{"compound": "BiMgBaSb", "space_group": "I4/mmm", "method": "r2SCAN+rVV10", "field gradient Vzz (Ba) [×10²¹ V/m²]": 1.32, "field gradient's asymmetry (Ba)": 0.00, "quadrupole coupling size (Ba) [MHz]": 7.51, "highest NQR line (Ba) [MHz]": 3.75, "field gradient Vzz (Mg) [×10²¹ V/m²]": 0.12, "field gradient's asymmetry (Mg)": 0.00}
{"compound": "C9H24Al2N2", "space_group": "P2/c", "method": "r2SCAN+rVV10", "field gradient Vzz (N) [×10²¹ V/m²]": -7.77, "field gradient's asymmetry (N)": 0.10, "quadrupole coupling size (N) [MHz]": 3.84, "highest NQR line (N) [MHz]": 2.98, "field gradient Vzz (Al) [×10²¹ V/m²]": 6.25, "field gradient's asymmetry (Al)": 0.26}
{"compound": "Ga2Ag4Mg", "space_group": "I4/mmm", "method": "r²SCAN", "field gradient Vzz (Ga) [×10²¹ V/m²]": -1.40, "field gradient's asymmetry (Ga)": 0.01, "quadrupole coupling size (Ga) [MHz]": 5.79, "highest NQR line (Ga) [MHz]": 2.89}
{"compound": "C14H28CoN2O12", "space_group": "P-1", "method": "r2SCAN+U+rVV10", "field gradient Vzz (N) [×10²¹ V/m²]": -7.58, "field gradient's asymmetry (N)": 0.23, "quadrupole coupling size (N) [MHz]": 3.75, "highest NQR line (N) [MHz]": 3.03, "field gradient Vzz (Co) [×10²¹ V/m²]": -12.5, "field gradient's asymmetry (Co)": 0.22}
{"compound": "V4Ge2N", "space_group": "Pbam", "method": "r²SCAN", "field gradient Vzz (Ge) [×10²¹ V/m²]": -11.0, "field gradient's asymmetry (Ge)": 0.30, "quadrupole coupling size (Ge) [MHz]": 52.0, "highest NQR line (Ge) [MHz]": 8.61, "field gradient Vzz (N) [×10²¹ V/m²]": -0.67, "field gradient's asymmetry (N)": 0.16}
{"compound": "RbPoO3H", "space_group": "P-1", "method": "r²SCAN", "field gradient Vzz (H) [×10²¹ V/m²]": 3.70, "field gradient's asymmetry (H)": 0.03, "quadrupole coupling size (H) [MHz]": 0.256, "highest NQR line (H) [MHz]": 0.194}
{"compound": "Y2ZnTiO6", "space_group": "P21/c", "method": "r²SCAN", "field gradient Vzz (Ti) [×10²¹ V/m²]": 1.41, "field gradient's asymmetry (Ti)": 0.89, "quadrupole coupling size (Ti) [MHz]": 8.41, "highest NQR line (Ti) [MHz]": 1.65}
{"compound": "SrIrSb", "space_group": "Pnma", "method": "r²SCAN", "field gradient Vzz (Sr) [×10²¹ V/m²]": 3.34, "field gradient's asymmetry (Sr)": 0.36, "quadrupole coupling size (Sr) [MHz]": 24.6, "highest NQR line (Sr) [MHz]": 4.06, "field gradient Vzz (Sb) [×10²¹ V/m²]": 7.83, "field gradient's asymmetry (Sb)": 0.21}
{"compound": "ScCoRu", "space_group": "Imma", "method": "r²SCAN", "field gradient Vzz (Sc) [×10²¹ V/m²]": 0.96, "field gradient's asymmetry (Sc)": 0.98, "quadrupole coupling size (Sc) [MHz]": 5.08, "highest NQR line (Sc) [MHz]": 0.976, "field gradient Vzz (Co) [×10²¹ V/m²]": 1.68, "field gradient's asymmetry (Co)": 0.90}
{"compound": "Ti2TaRh5", "space_group": "Pbam", "method": "r²SCAN", "field gradient Vzz (Ti) [×10²¹ V/m²]": -1.10, "field gradient's asymmetry (Ti)": 0.66, "quadrupole coupling size (Ti) [MHz]": 6.55, "highest NQR line (Ti) [MHz]": 1.34, "field gradient Vzz (Ta) [×10²¹ V/m²]": 11.9, "field gradient's asymmetry (Ta)": 0.21}
{"compound": "disodium hexahydroxoplatinate", "space_group": "P-3", "method": "r2SCAN+rVV10", "field gradient Vzz (Na) [×10²¹ V/m²]": 0.76, "field gradient's asymmetry (Na)": 0.00, "quadrupole coupling size (Na) [MHz]": 1.91, "highest NQR line (Na) [MHz]": 0.956, "field gradient Vzz (O) [×10²¹ V/m²]": -12.9, "field gradient's asymmetry (O)": 0.74}
{"compound": "Al3MnZr2", "space_group": "P63/mmc", "method": "r²SCAN", "field gradient Vzz (Zr) [×10²¹ V/m²]": 1.27, "field gradient's asymmetry (Zr)": 0.04, "quadrupole coupling size (Zr) [MHz]": 5.41, "highest NQR line (Zr) [MHz]": 1.62, "field gradient Vzz (Mn) [×10²¹ V/m²]": 1.05, "field gradient's asymmetry (Mn)": 0.76}
{"compound": "CaSrN", "space_group": "R3m", "method": "r2SCAN+rVV10", "field gradient Vzz (Sr) [×10²¹ V/m²]": -3.15, "field gradient's asymmetry (Sr)": 0.00, "quadrupole coupling size (Sr) [MHz]": 23.3, "highest NQR line (Sr) [MHz]": 3.88, "field gradient Vzz (Ca) [×10²¹ V/m²]": 1.62, "field gradient's asymmetry (Ca)": 0.00}
{"compound": "Au2PtPd2", "space_group": "R-3m", "method": "r²SCAN", "field gradient Vzz (Pd) [×10²¹ V/m²]": -1.79, "field gradient's asymmetry (Pd)": 0.00, "quadrupole coupling size (Pd) [MHz]": 28.5, "highest NQR line (Pd) [MHz]": 8.55}
{"compound": "BiMnRb", "space_group": "P4/nmm", "method": "r2SCAN+rVV10", "field gradient Vzz (Rb) [×10²¹ V/m²]": 0.52, "field gradient's asymmetry (Rb)": 0.00, "quadrupole coupling size (Rb) [MHz]": 1.66, "highest NQR line (Rb) [MHz]": 0.832, "field gradient Vzz (Mn) [×10²¹ V/m²]": 1.31, "field gradient's asymmetry (Mn)": 0.00}
{"compound": "InBa2SbTe5", "space_group": "Pnma", "method": "r2SCAN+rVV10", "field gradient Vzz (In) [×10²¹ V/m²]": 4.90, "field gradient's asymmetry (In)": 0.74, "quadrupole coupling size (In) [MHz]": 91.4, "highest NQR line (In) [MHz]": 14.5, "field gradient Vzz (Sb) [×10²¹ V/m²]": -8.47, "field gradient's asymmetry (Sb)": 0.19}